PBEsol gives WNi₈ (space group #139) a bulk modulus of 247 GPa. HSE06 gives the (110) surface of NiTaO4 (space group I41md) (11.6 Å film) an IP of 8.82 eV. PET-OMat-S (machine-learned potential) predicts that a gallium atom occupying a tin lattice site (GaSn) in Ag₃SnSe₃ (space group #148) (1 in 4) has a substitution energy E_sub of 0.17 eV. LDA predicts that the (110) surface of chalcopyrite CuBSe2 (space group I-42d) (9.3 Å film) (remark: doubtful: it includes the strain energy of another functional's geometry) has a surface energy γ of 0.52 J/m^2. LDA gives RbMgCrF6 (space group P312) a maximum local spin moment of 2.969 μB. r²SCAN predicts that Ti₂InN(112̄0) (space group #160) (9.1 Å film) has a calculated band gap Eg of 0.00 eV. In the lab, bulk Ti2InN (Cr2AlC type, P63/mmc) shows a band gap of 0 eV (a metal, no gap). r2SCAN+D3(BJ)-ATM+SOC predicts that V₂IrC(112̄0) (space group #160) (8.5 Å film) (remark: doubtful: it includes the strain energy of another functional's geometry) has a surface energy γ of 3.55 J/m^2. r²SCAN gives a neutral barium-site vacancy (VBa) (site 1 of 2) in KBa₂TlI₆ (space group #146) (30-atom cell) a mean radial displacement of the defect's first coordination shell (positive outward) of 0.248 Å and a displacement d_max of the most displaced host atom of 0.492 Å. HISS predicts that Pd₂Te₃ (space group #164) has a D(E) averaged from about 0.4 eV below to about 0.4 eV above EF of 0.415 states/eV per atom. r²SCAN gives CoNi₂Al₄(0001) (space group #166) (19.4 Å film) a surface energy γ of 1.75 J/m^2. r²SCAN gives a cobalt atom occupying a platinum lattice site (CoPt) (4-fold site) in Sr₂Pt₃ZnGe₄ (space group #115) (6.67% Co) a D(E) averaged from about 0.4 eV below to about 0.4 eV above EF of 0.415 states/eV per atom. r2SCAN+rVV10 gives ordered Hg₀.₂₅Zn₀.₇₅S(112̄0) (space group #156) (9.6 Å film) an IP of 6.11 eV. r²SCAN gives MgCdTeS (space group #8) a mean bond length at the Te site for 4-fold coordination of 2.787 Å and a mean bond length at the S site for 4-fold coordination of 2.542 Å. PBEsol predicts that VRh₂(010) (space group #62) (8.1 Å film) has a surface energy γ of 2.56 J/m^2. PBEsol predicts that YCoAl₂(001) (space group #63) (10.5 Å film) has an electron work function of 3.99 eV. r²SCAN gives HgZnCd3STe4 (space group P1) a crystal density of 6.019 g/cm^3, an average distance from each atom to its closest neighbor of 2.607 Å, a mean bond length at the Zn site for 4-fold coordination of 2.584 Å and a mean bond length at the Cd site for 4-fold coordination of 2.771 Å. r²SCAN gives RhPt₃Zn₄ (space group #123) an a of 4.276 Å and a unit-cell parameter c of 6.062 Å. r²SCAN gives a (110) film of Y2ZnIn (about 10 Å thick, with Pb for the outermost In) a calculated band gap Eg of 0.00 eV. HSE06 predicts that In₆Ga₂PtO₈ (space group #225) has a calculated largest eigenvalue gap in the neighborhood of the Fermi level of 1.594 eV and a calculated E_LUMO − E_HOMO of 1.594 eV. MACE-MPA-0 (machine-learned potential) predicts that Ca2Al3GaB4O14 (space group R3) has a modulus of rigidity (Hill average) of 37.05 GPa, a modulus of elasticity (Hill average) of 98.91 GPa, a maximum phonon frequency at Γ (simulation cell) of 1231 cm⁻¹, an excess enthalpy over a mechanical mixture of R3̄c CaAl₂B₂O₇ and R3̄c CaGa₂B₂O₇ of -0.912 meV atom⁻¹, a polycrystalline Poisson's ratio ν (Hill average) of 0.335 and a longitudinal wave velocity of the polycrystalline aggregate of 7.677 km s⁻¹. HSE06 gives In₂Ga₂BAs₅(010) (space group #8) (4.0 Å film) an average distance from each atom to its closest neighbor of 2.284 Å, a separation of the film's two opposite outermost atomic planes of 3.486 Å and a shortest nearest-neighbor distance of 1.985 Å. SCAN+rVV10 predicts that Bi₃As₅Te₆ (space group #6) has a heat of formation of 0.01 eV/atom. r²SCAN predicts that HfFe₄Ge₆ (space group #121) has a heat of formation of -0.02 eV/atom. r²SCAN predicts that Y₃Pd₂Zn(101̄0) (space group #164) (4.3 Å film) has an average distance from each atom to its closest neighbor of 2.815 Å, a separation of the film's two opposite outermost atomic planes of 3.132 Å and a shortest nearest-neighbor distance of 2.732 Å. HSE06 gives Nb₅S₂(110) (space group #139) (11.8 Å film) a calculated band gap Eg of 0.00 eV. r2SCAN+SOC predicts that Bi substituting for Ge in La3PdGa3Ge2 (space group P-62m) (16.7% Bi) has a D(E) averaged from about 0.4 eV below to about 0.4 eV above EF of 0.448 states/eV per atom. r2SCAN+D3(BJ) predicts that AlSiP₃(001) (space group #62) (12.1 Å film) (remark: doubtful: it includes the strain energy of another functional's geometry) has a surface energy γ of 0.96 J/m^2. SevenNet-l3i5 (machine-learned potential) predicts that CaPtP (space group #194) has a modulus of rigidity (Hill average) of 20.29 GPa, a modulus of elasticity (Hill average) of 56.86 GPa, a C11 of 163.3 GPa, a C12 of 140.6 GPa, a C13 of 56.71 GPa and a C33 of 103.4 GPa. HSEsol predicts that a nanosheet of silicon monotelluride (space group #5) (2 layers) has a calculated band gap Eg of 0.94 eV. In the lab, bulk SiTe (amorphous) shows an optical gap of 1.24 eV (mobility edge to mobility edge transition, pump-probe reflectivity). PBEsol+DMFT gives an iron atom occupying a manganese lattice site (FeMn) in BaMnRhP₂ (space group #119) (1 in 5) a long-time d-shell moment in the paramagnet (maximum over sites) of 0.571 μB and a largest instantaneous d-shell moment m_inst of 2.073 μB. r2SCAN+rVV10 predicts that LiC2HO2 (space group P-1) (remark: doubtful: it includes the strain energy of another functional's geometry) has a heat of formation of -1.16 eV/atom. HISS gives ordered InP₀.₅As₀.₅(100) (space group #31) (10.6 Å film) an IP of 5.67 eV.